formula & symmetry & theory & result \\
\hline
Ba$_4$IrCuZn$_2$ & P$\bar{6}$m2, #187 & r2SCAN+rVV10 & Fermi-level DOS projected onto Ba 5d orbitals (per eV per Ba atom) 0.68; Fermi-level DOS projected onto Ir 5d orbitals (per eV per Ir atom) 0.34; Fermi-level DOS projected onto Cu 3d orbitals (per eV per Cu atom) 0.043; Fermi-level DOS projected onto Zn 3d orbitals (per eV per Zn atom) 0.007 \\
HfTiMoAu & P4mm, #99 & r2SCAN & ε$_2$^inter(3 eV) 19; ε$_2$^inter(5 eV) 8.9 \\
ZrFe4Zn8 & I4/mmm & r2SCAN & worst-axis ρ$_{0λ}$ 16.8 ×10⁻¹⁶ Ω m² \\
Y$_2$Au$_3$Zn$_4$Ga & P$\bar{4}$m2, #115 & r2SCAN & reflectivity at 450 nm 42 %; reflectivity at 550 nm 56 %; reflectivity at 633 nm 70 %; reflectivity at 650 nm 71 % \\
CaC$_{18}$ & P$\bar{6}$2m, #189 & r2SCAN+rVV10 & V$_{zz}$(Ca) -3.57 ×10²¹ V/m²; EFG asymmetry (Ca) 0.00; magnitude of the Ca quadrupole coupling constant 3.52 MHz; highest-frequency Ca NQR line 0.755 MHz \\
LaSn$_5$ & Immm, #71 & r2SCAN & mean atomic volume 28.4 A^3/atom \\
MgHf$_8$ & I4/mmm, #139 & r2SCAN & average QTAIM charge of Mg 1.44 e; average QTAIM charge of Hf -0.16 e \\
Cr(SO$_4$)$_2$ & P1, #1 & r2SCAN+U & onset of opposite-spin states below the top of the valence band 0.39 eV; energy separation between the spin-up and spin-down conduction band minima 2.45 eV \\
NbFe$_3$ & Fm$\bar{3}$m, #225 & r2SCAN & magnetic moment at the Nb site -0.65 μB \\
CoAuTe$_4$ & P2/m, #10 & r2SCAN+rVV10 & absolute local spin moment on Co including SOC 0.28 μB; total m$_s$ (with SOC) 0.16 μB per formula unit \\
Li2SrSnSe4 & I-42m & r2SCAN+rVV10 & electron band mass 0.56 m_e \\
Ba$_2$CaF$_8$ & Cm, #8 & r2SCAN & formation energy -3.40 eV atom⁻¹ \\
Mg$_3$Rh$_3$In$_2$ & Pmmm, #47 & r2SCAN & real permittivity ε′ at 633 nm -5.8; ε″(633 nm) 14 \\
La8P3Se4S & R-3m & r2SCAN+rVV10 & position of the reflectivity dip 680 nm; reflectivity at the bottom of the spectral dip 5 % \\
Na3PbCl6 & R-3 & r2SCAN+rVV10 & calculated smallest same-k valence-to-conduction gap with SOC 0.65 eV \\
Rb$_3$SeI & Pnma, #62 & r2SCAN+rVV10 & d$_{NN}$(Rb–Se) 3.25 Å; d$_{NN}$(Rb–I) 3.65 Å \\